DFT results

We ran optB88-vdW//rev-vdW-DF2 on the reaction AlI2* → AlI* + I* on Al-terminated D023-ZrAl3(110) (remark: this method puts whole depositions too far uphill) and found that its surface reaction energy ΔE, each adsorbate in its own cell is 0.06 eV.
We ran rev-vdW-DF2 on SiH3SiHSiH3* dissociation to SiH3SiH* + SiH3* on Mo5Si3(110)-Si (remark: not checked against measurements) and found that its surface reaction energy ΔE, each adsorbate in its own cell is -0.99 eV.
When the reaction Al(iPr-amd)(C2H5)2* → Al(C2H5)2* + iPr-amd* on Al/Cu-terminated θ-CuAl2(101) (iPr-amd: N,N'-diisopropylacetamidinate) is calculated with RPBE//rev-vdW-DF2 (remark: this method puts whole depositions too far uphill), the surface reaction energy ΔE, each adsorbate in its own cell is -0.30 eV.
We ran optB88-vdW//rev-vdW-DF2 on the reaction HCHO* → HCO* + H* on Mo(110) precovered with 1.1 PhMe per nm² (1.75 nm² cell) (remark: not checked against measurements) and found that its surface reaction energy ΔE, each adsorbate in its own cell is -0.45 eV.
We ran RPBE//r2SCAN+rVV10 on the etch step (*Ge)2(*GeI)GeI + H(g) → Ge-H-Ge, with the radical bridging the two atoms whose bond has parted (H• breaking the Ge-Ge dimer bond) on Ge(100)-(2×1), with one I on each dimer atom (1.28 nm² cell) (remark: not checked against measurements; its electronic state is in doubt) and found that its reaction energy with the separated reactants as the zero of energy is -1.11 eV.
We ran RPBE//r2SCAN+rVV10 on the etch step *W + *OH + HBr(g) → *W-Br + H2O(g) (HBr turning OH into H2O; once the site has reacted with 1 HBr) on clean (001) facet of m-WO3 (simulation cell with a 1.08 nm² cross-section parallel to the surface) (remark: not checked against measurements; other bonds change too) and found that its ΔE (separated reactants → separated products, best site) is 0.34 eV.
We ran optB88-vdW//rev-vdW-DF2 on the reaction Ru(C2H5)Cp(CO)2* + H* → Ru(C2H5)(CO)2* + CpH* on Ru(10-11) (remark: this method puts whole depositions too far uphill) and found that its surface reaction energy ΔE, each adsorbate in its own cell is -0.81 eV.
When the reaction CH4* → CH3* + H* on Rh(100) is calculated with r2SCAN+rVV10//rev-vdW-DF2 (remark: not checked against measurements), the surface reaction energy ΔE, each adsorbate in its own cell is -0.27 eV.
We ran RPBE//rev-vdW-DF2 on the carbon-depositing step CNH2* → NH2* + C* on mixed cobalt/silicon-terminated CoSi2(110) (remark: not checked against measurements) and found that its surface reaction energy ΔE, each adsorbate in its own cell is -0.21 eV.
When the etch step *IrF5 + *F → IrF6(g) (the Ir is an adatom, and takes F from the terrace) on Ir(111) with 8.8×10¹⁴ F/cm² on its terrace (simulation cell with a 1.02 nm² cross-section parallel to the surface) is calculated with rev-vdW-DF2//r2SCAN+rVV10 (remark: not checked against measurements; the open-shell product is less sure), the reaction energy to the separated products is 2.37 eV and the desorption energy of the gaseous product from its lowest adsorbed form found is 1.80 eV.
We ran r2SCAN+rVV10//rev-vdW-DF2 on the decomposition of adsorbed AlH2(hfac) to adsorbed AlH2 and adsorbed hfac on Cu(111) (hfac: hexafluoroacetylacetonate) (remark: this method puts whole depositions too far uphill; a bond is so stretched that an adsorbate may be little more than its pieces) and found that its surface reaction energy ΔE, each adsorbate in its own cell is 1.60 eV.
When the reaction Nb-O + H2S → Nb-SH + H-O of one molecule with one Nb-O bond in Nb2O5 glass (a single typical 1.86 Å bond between the attacked Nb (bound to 6 O) and the leaving O (bound to 2 Nb, bond angle 145°)) is calculated with r2SCAN on r2SCAN+rVV10 geometries (remark: the same calculation in r2SCAN+rVV10 missed its lab check on reaction energies; a learned potential made the glass; other bonds change too; the search is unsure in glasses with a metal; the molecule splits at another bond first), the energy change on reaction, starting from the free gas and the gas-free glass (negative when favoured) is 0.94 eV.